First-principles data

- Rh₂Th (space group P6₃/mmc): r²SCAN elastic constant (C11) 213 GPa, elastic constant (C12) 171 GPa, elastic constant (C13) 103 GPa, elastic constant (C33) 228 GPa, elastic constant (C44) 30.0 GPa
- AgTbBaS₃ (space group C2/m): r2SCAN+rVV10 elastic constant (C44) 42.0 GPa, elastic constant (C55) 23.8 GPa, elastic constant (C66) 28.6 GPa, elastic constant (C15) 3.4 GPa, elastic constant (C25) -1.9 GPa, elastic constant (C35) -2.8 GPa